When tetragonal Sr$_2$Ru$_7$B$_8$ [P4$_2$/m, no. 84] is calculated with DFT (r2SCAN), the states at the Fermi level per eV per atom of its element (Sr 4d) is 0.14, the states at the Fermi level per eV per atom of its element (Ru 4d) is 0.49 and the states at the Fermi level per eV per atom of its element (B 2p) is 0.095.

When orthorhombic Ca$_2$IrPdSn$_4$ [Amm2, no. 38] is calculated with DFT (r2SCAN), the states at the Fermi level per eV per atom of its element (Ca 3d) is 0.25, the states at the Fermi level per eV per atom of its element (Ir 5d) is 0.45, the states at the Fermi level per eV per atom of its element (Pd 4d) is 0.18, the states at the Fermi level per eV per atom of its element (Sn 5s) is 0.082 and the states at the Fermi level per eV per atom of its element (Sn 5p) is 0.31.

We ran DFT (r2SCAN) on orthorhombic TiV$_2$Ru [Immm, no. 71] and found that its states at the Fermi level per eV per atom of its element (Ti 3d) is 0.43, its states at the Fermi level per eV per atom of its element (V 3d) is 0.61 and its states at the Fermi level per eV per atom of its element (Ru 4d) is 0.14.

When rhombohedral Zr$_3$Fe$_5$Co$_3$Al [R3m, no. 160] is calculated with DFT (r2SCAN), the states at the Fermi level per eV per atom of its element (Zr 4d) is 0.55, the states at the Fermi level per eV per atom of its element (Fe 3d) is 0.56, the states at the Fermi level per eV per atom of its element (Co 3d) is 0.75 and the states at the Fermi level per eV per atom of its element (Al 3p) is 0.39.

We ran DFT (r2SCAN) on monoclinic Ca$_3$Mg$_2$Rh [C2/c, no. 15] and found that its states at the Fermi level per eV per atom of its element (Ca 3d) is 0.56 and its states at the Fermi level per eV per atom of its element (Rh 4d) is 0.32.

We ran DFT (r2SCAN) on Rh2AgSn2 [P4/mbm] and found that its states at the Fermi level per eV per atom of its element (Rh 4d) is 0.46, its states at the Fermi level per eV per atom of its element (Ag 4d) is 0.033, its states at the Fermi level per eV per atom of its element (Sn 5s) is 0.027 and its states at the Fermi level per eV per atom of its element (Sn 5p) is 0.20.

We ran r²SCAN+rVV10 on SrCdBi2 [I4/mmm] and found that its states at the Fermi level per eV per atom of its element (Sr 4d) is 0.20, its states at the Fermi level per eV per atom of its element (Cd 4d) is 0.002, its states at the Fermi level per eV per atom of its element (Bi 6s) is 0.013 and its states at the Fermi level per eV per atom of its element (Bi 6p) is 0.26.

When cubic Dy$_4$Sb$_3$ [I-43d, no. 220] is calculated with r²SCAN+rVV10, the states at the Fermi level per eV per atom of its element (Dy 5d) is 1.34, the states at the Fermi level per eV per atom of its element (Sb 5s) is 0.009 and the states at the Fermi level per eV per atom of its element (Sb 5p) is 0.15.

We ran DFT (r2SCAN) on tetragonal MgNi$_5$Al$_4$ [P4/mmm, no. 123] and found that its states at the Fermi level per eV per atom of its element (Ni 3d) is 0.54 and its states at the Fermi level per eV per atom of its element (Al 3p) is 0.26.

When tetragonal Pt$_2$ZnAl [P4/mmm, no. 123] is calculated with DFT (r2SCAN), the states at the Fermi level per eV per atom of its element (Pt 5d) is 0.18, the states at the Fermi level per eV per atom of its element (Zn 3d) is 0.006 and the states at the Fermi level per eV per atom of its element (Al 3p) is 0.22.

When SrY5Te6 [C2/m] is calculated with r²SCAN+rVV10, the states at the Fermi level per eV per atom of its element (Sr 4d) is 0.33, the states at the Fermi level per eV per atom of its element (Y 4d) is 0.87, the states at the Fermi level per eV per atom of its element (Te 5s) is 0.007 and the states at the Fermi level per eV per atom of its element (Te 5p) is 0.069.

When monoclinic FePt$_8$Ga$_2$ [C2/m, no. 12] is calculated with DFT (r2SCAN), the states at the Fermi level per eV per atom of its element (Fe 3d) is 0.69, the states at the Fermi level per eV per atom of its element (Pt 5d) is 0.73, the states at the Fermi level per eV per atom of its element (Ga 4s) is 0.071 and the states at the Fermi level per eV per atom of its element (Ga 4p) is 0.21.